Compound & Symmetry & Theory & Volume [Å³ per atom] \\
\hline
Sr5O4 & P-3m1 & r²SCAN & 20.3 \\
Mn$_{4}$OsIr$_{2}$Ga & I-4m2 & r²SCAN & 13.9 \\